{"formula": "gas-phase oxidative addition Rh(hfac)(CO)2 + CH3CH2I → Rh(C2H5)(hfac)I(CO)2, hfac = 1,1,1,5,5,5-hexafluoropentane-2,4-dionate", "case": "hfac: hexafluoroacetylacetonate", "xc": "ωB97X-D3(BJ)", "ΔS_rxn at 298 K and 1 bar [J/(mol K)]": -182.2, "ZPE contribution to the enthalpy of reaction [kJ mol⁻¹]": 3.7}
{"formula": "the gas-phase reaction MoH2Cp2 + SiF(OH)(OSiH3)2 → MoH(OSiF(OSiH3)2)Cp2 + H2", "case": "second reactant: a molecular model of a silanol beside a fluoride; surface modeled: silica", "xc": "ωB97X-D3(BJ)", "ΔS_rxn at 298 K and 1 bar [J/(mol K)]": -91.7, "ZPE contribution to the enthalpy of reaction [kJ mol⁻¹]": -13.6}
{"formula": "the gas-phase ligand exchange Rh(hfac)(CO)2 + SiH2I2 → RhI(CO)2 + SiH2IOC(CF3)(CHC(CF3)(O))", "case": "hfac: hexafluoroacetylacetonate", "xc": "ωB97X-D3(BJ)", "ΔS_rxn at 298 K and 1 bar [J/(mol K)]": 30.1, "ZPE contribution to the enthalpy of reaction [kJ mol⁻¹]": -1.0}
{"formula": "gas-phase protolysis MoHCp(CO)3 + HCOOH → Mo(HCOO)Cp(CO)3 + H2", "xc": "ωB97X-D3(BJ)", "ΔS_rxn at 298 K and 1 bar [J/(mol K)]": -50.3, "ZPE contribution to the enthalpy of reaction [kJ mol⁻¹]": -19.0}
{"formula": "protolytic elimination of HF from W(NH2)F5 + NH3 to form W(NH2)2F4 in the gas phase", "xc": "ωB97X-D3(BJ)", "ΔS_rxn at 298 K and 1 bar [J/(mol K)]": -9.7, "ZPE contribution to the enthalpy of reaction [kJ mol⁻¹]": -1.0}
{"formula": "protolytic elimination of HCl from Mo(NH2)3Cl2 + NH3 to form Mo(NH2)4Cl in the gas phase", "xc": "ωB97X-D3(BJ)", "ΔS_rxn at 298 K and 1 bar [J/(mol K)]": 13.5, "ZPE contribution to the enthalpy of reaction [kJ mol⁻¹]": -13.1}
{"formula": "gas-phase reaction ZrCpF3 → ZrCpF2 + F", "xc": "PBE0-D3(BJ)", "remark": "not checked against measurements", "entropy of reaction at 298 K and 1 bar [J/(mol K)]": 138}
{"formula": "gas-phase abstraction Rh(EtCp)(CO)2 + NH2 → Rh(cyclo[C(CH2CH2)CHCHCHCH])(CO)2 + NH3", "xc": "ωB97X-D3(BJ)", "ΔS_rxn at 298 K and 1 bar [J/(mol K)]": 7.5, "ZPE contribution to the enthalpy of reaction [kJ mol⁻¹]": 0.0}
{"formula": "protolytic elimination of HI from TiI4 + CH3CH2OH to form Ti(CH3CH2O)I3 in the gas phase", "xc": "ωB97X-D3(BJ)", "ΔS_rxn at 298 K and 1 bar [J/(mol K)]": 9.6, "ZPE contribution to the enthalpy of reaction [kJ mol⁻¹]": -12.7}
{"formula": "bimolecular gas-phase insertion step GeH2 + WF6 → W(GeH2F)F5", "xc": "ωB97X-D3(BJ)", "ΔS_rxn at 298 K and 1 bar [J/(mol K)]": -129.2, "ZPE contribution to the enthalpy of reaction [kJ mol⁻¹]": 13.6}
{"formula": "gas-phase reaction Hf(CH3O)3Cp + Si(OH)2(OSiH3)2 → Hf(OSi(OH)(OSiH3)2)(CH3O)3 + CpH", "case": "second reactant: a molecular model of a geminal silanol; surface modeled: silica", "xc": "ωB97X-D3(BJ)", "ΔS_rxn at 298 K and 1 bar [J/(mol K)]": -11.8}
{"formula": "formation of GeCl and GeH3Cl from GeCl2 and GeH3 via gas-phase abstraction", "xc": "ωB97X-D3(BJ)", "ΔS_rxn at 298 K and 1 bar [J/(mol K)]": -15.4, "ZPE contribution to the enthalpy of reaction [kJ mol⁻¹]": 8.6}
{"formula": "homogeneous gas reaction in which RhCl(CO) oxidatively adds H2S to afford RhH(SH)Cl(CO)", "xc": "ωB97X-D3(BJ)", "ΔS_rxn at 298 K and 1 bar [J/(mol K)]": -144.3, "ZPE contribution to the enthalpy of reaction [kJ mol⁻¹]": 9.3}
{"formula": "vapor-phase conversion of TaH2Cl3 and AlH3 into TaH3Cl2 and AlH2Cl by exchange of ligands", "xc": "ωB97X-D3(BJ)", "ΔS_rxn at 298 K and 1 bar [J/(mol K)]": 21.5, "ZPE contribution to the enthalpy of reaction [kJ mol⁻¹]": 1.7}
{"formula": "protolytic elimination of HBr from SiBr4 + CH3CH2OH to form SiBr3OCH2CH3 in the gas phase", "xc": "ωB97X-D3(BJ)", "ΔS_rxn at 298 K and 1 bar [J/(mol K)]": -6.0, "ZPE contribution to the enthalpy of reaction [kJ mol⁻¹]": -9.6}
{"formula": "the gas-phase protolysis Ti(NH2)3I + NH3 → Ti(NH2)4 + HI", "xc": "ωB97X-D3(BJ)", "ΔS_rxn at 298 K and 1 bar [J/(mol K)]": 4.7, "ZPE contribution to the enthalpy of reaction [kJ mol⁻¹]": -15.0}
{"formula": "Mo(N(CH3)2)4 + CH3 → Mo(CH3NCH2)(N(CH3)2)3 + CH4 in the gas phase", "xc": "ωB97X-D3(BJ)", "ΔS_rxn at 298 K and 1 bar [J/(mol K)]": -1.3, "ZPE contribution to the enthalpy of reaction [kJ mol⁻¹]": 10.7}
{"formula": "the gas-phase oxygen transfer Rh(EtCp) + N2O → RhO(EtCp) + N2", "xc": "ωB97X-D3(BJ)", "ΔS_rxn at 298 K and 1 bar [J/(mol K)]": -20.0, "ZPE contribution to the enthalpy of reaction [kJ mol⁻¹]": -2.2}
{"formula": "the gas-phase protolysis InHCl2 + H2 → InH2Cl + HCl", "xc": "ωB97X-D3(BJ)", "ΔS_rxn at 298 K and 1 bar [J/(mol K)]": 20.3, "ZPE contribution to the enthalpy of reaction [kJ mol⁻¹]": 3.9}
{"formula": "gas-phase silylation reaction MoOCl3 + Si2Cl6 → MoO(SiCl3)Cl2 + SiCl4", "xc": "ωB97X-D3(BJ)", "ΔS_rxn at 298 K and 1 bar [J/(mol K)]": -14.6, "ZPE contribution to the enthalpy of reaction [kJ mol⁻¹]": 1.0}
{"formula": "vapor-phase conversion of ZrCl4 and Zn(C2H5)2 into Zr(C2H5)Cl3 and Zn(C2H5)Cl by exchange of ligands", "xc": "ωB97X-D3(BJ)", "ΔS_rxn at 298 K and 1 bar [J/(mol K)]": 15.2}
{"formula": "reaction of Co(acac)2 with SiH2Cl2 in the gas phase to give Co(acac)Cl and SiH2ClOC(CH3)(CHC(CH3)(O))", "case": "acac: acetylacetonate", "xc": "ωB97X-D3(BJ)", "ΔS_rxn at 298 K and 1 bar [J/(mol K)]": 25.0, "ZPE contribution to the enthalpy of reaction [kJ mol⁻¹]": 2.4}
{"formula": "the gas-phase insertion RhCl3 + SiHCl → Rh(SiHCl2)Cl2", "xc": "ωB97X-D3(BJ)", "remark": "a ground state's spin is unsure", "ΔS_rxn at 298 K and 1 bar [J/(mol K)]": -169.9, "ZPE contribution to the enthalpy of reaction [kJ mol⁻¹]": 12.0}
{"formula": "protolytic elimination of HF from WF6 + CH3SH to form W(CH3S)F5 in the gas phase", "xc": "ωB97X-D3(BJ)", "ΔS_rxn at 298 K and 1 bar [J/(mol K)]": 0.3, "ZPE contribution to the enthalpy of reaction [kJ mol⁻¹]": -0.3}